At the r2SCAN meta-GGA level, Pb$_{2}$Sn$_{2}$Se$_{2}$TeS (Cm) (uniaxial [010] strain of -1.6%) (remark: doubtful: the cells may differ in a second way, such as a distortion that only some of them made, so their differences needn't come from the stated change; without LO-TO splitting) shows a highest zone-center phonon of 178 cm-1.
At the DFT (PBEsol) level, Ca$_{2}$PtCu$_{3}$ (R-3m) (remark: without LO-TO splitting) shows a highest zone-center phonon of 228 cm-1.
At the HSE06 hybrid DFT level, KCdSbCl$_{6}$ (P312) (remark: without LO-TO splitting) shows a highest zone-center phonon of 250 cm-1.
According to r2SCAN meta-GGA, LaNiBi (F-43m) (remark: without LO-TO splitting) has a highest zone-center phonon of 139 cm-1.
At the r2SCAN+rVV10 level, WSn$_{2}$SSe$_{5}$ (P3m1) (remark: without LO-TO splitting) shows a highest zone-center phonon of 337 cm-1.
According to PET-OMAD-S+D3(BJ) (machine-learned potential), Ag2In2Se3Te (C2) (remark: without LO-TO splitting) has a highest zone-center phonon of 212 cm-1.
At the rVV10 level, V$_{2}$Te (P4/nmm) (remark: without LO-TO splitting) shows a highest zone-center phonon of 298 cm-1.
At the r2SCAN meta-GGA level, Sb2Ti4O11 (C2/m) (remark: without LO-TO splitting) shows a highest zone-center phonon of 925 cm-1.
At the r2SCAN+D3(BJ) level, F (elemental fluorine) (P2$_{1}$/c) (remark: doubtful: it relaxed to a cell whose proportions differ from the given one's by over 8%; without LO-TO splitting) shows a highest zone-center phonon of 1015 cm-1.
According to PET-OMat-S (machine-learned potential), HgTl$_{2}$PbBr$_{4}$ (C2/m) (remark: without LO-TO splitting) has a highest zone-center phonon of 115 cm-1.
According to DFT (PBEsol), ZrNiSi (Imma) (remark: without LO-TO splitting) has a highest zone-center phonon of 427 cm-1.
At the PET-OMat-S (machine-learned potential) level, Cd2HgMgS4 (Pmm2) (remark: without LO-TO splitting) shows a highest zone-center phonon of 327 cm-1.
At the DFT (PBEsol) level, Rb₂BaPtO₄ (I4̄m2) (remark: without LO-TO splitting) shows a highest zone-center phonon of 693 cm-1.
According to r2SCAN meta-GGA, MgLi$_{4}$P$_{2}$ (P4$_{2}$/mnm) (remark: without LO-TO splitting) has a highest zone-center phonon of 559 cm-1.
According to EAM (force field), Pt$_{2}$AgAu$_{5}$ (I4/mmm) (uniaxial [110] strain of -3%) (remark: without LO-TO splitting) has a highest zone-center phonon of 168 cm-1.
At the PET-OMAD-S (machine-learned potential) level, Ge3C (C2/m) (remark: without LO-TO splitting) shows a highest zone-center phonon of 632 cm-1.
At the DFT (PBEsol) level, CaLiYIn (F-43m) (lattice parameters set to CaLiScIn values) (remark: without LO-TO splitting) shows a highest zone-center phonon of 296 cm-1.
At the r2SCAN meta-GGA level, RbGaPH (P6$_{3}$mc) (remark: without LO-TO splitting) shows a highest zone-center phonon of 1708 cm-1.
According to r2SCAN meta-GGA, Y2Mn2FeCoGe4 (C222) (remark: without LO-TO splitting) has a highest zone-center phonon of 276 cm-1.
At the r2SCAN meta-GGA level, CsRbLi$_{2}$SnSe$_{4}$ (P2) (remark: without LO-TO splitting) shows a highest zone-center phonon of 361 cm-1.
At the r2SCAN meta-GGA level, GaGeIO6 (P312) (on the lattice of GaPbIO6) (remark: without LO-TO splitting) shows a highest zone-center phonon of 649 cm-1.
At the r2SCAN meta-GGA level, CaCdAsH (P6$_{3}$mc) (uniaxial [11-20] strain of +1.5%) (remark: without LO-TO splitting) shows a highest zone-center phonon of 1357 cm-1.
At the MACE-MPA-0 (machine-learned potential) level, K2GaScO4 (P2/m) (remark: without LO-TO splitting) shows a highest zone-center phonon of 533 cm-1.
According to PET-OMat-S (machine-learned potential), Mo$_{2}$GaC MAX phase (uniaxial [1-100] strain of -2%) (remark: without LO-TO splitting) has a highest zone-center phonon of 604 cm-1.